(100) orthorhombic BaLa2C6 surface [Fmmm, orthorhombic]; r²SCAN+rVV10; surface formation energy: 0.64 J m⁻²
cubic Th8S7 [Fm-3m, cubic]; DFT-PBE; ΔHf: -1.68 eV atom⁻¹
orthorhombic TlCuHfS3 [Cmcm, orthorhombic]; r²SCAN+rVV10; theoretical density: 7.18 g/cm^3; energy above the convex hull of competing phases: -74 meV atom⁻¹; cohesive energy Ec: 4.90 eV atom⁻¹
tetragonal SrHBr [P4/nmm, tetragonal]; r²SCAN+U, at the ground state's structure; estimated E_CBM − E_5d for Eu²⁺: 0.48 eV
CdTe–8% MgTe solid solution with 10^17 cm⁻³ Li doping, grown at 1000 °C (anion share 0.65); HSE (33% exchange) with PBEsol spin-orbit shift; acceptor ionization energy: 0.0624 eV
(0001) rhombohedral SrMo2N3 surface [R3m, rhombohedral], alternative termination; r²SCAN+rVV10; surface formation energy: 3.21 J m⁻²
Pr2ScPt2 [R-3], interstitial H; DFT-r2SCAN (remark: 4f moments left out); Eb of one added H atom: 0.98 eV; ΔV on adding one H atom: -1.9 Å^3; ΔM_tot of the cell on adding one H atom: 0.00 Bohr magnetons
TiP2S6 [Fdd2]; vdW-DF3-opt2; theoretical band gap Eg: 1.28 eV
orthorhombic BaCeNi2N2 [Pmn21, orthorhombic]; DFT-r2SCAN; magnetization M: 0.09 Bohr magnetons per atom
MgCd3S3Te on InAs (ε = −2.5%) with cation-first stacking; DFT-PBEsol; abs(ε_barrier): 0.340 %
Ba3Pd4P4 [P1]; DFT-r2SCAN; ΔHf: -0.91 eV atom⁻¹
rhombohedral NaLiSc2O4 [R-3m, rhombohedral]; DFT-r2SCAN; r2SCAN electronic dielectric constant: 3.69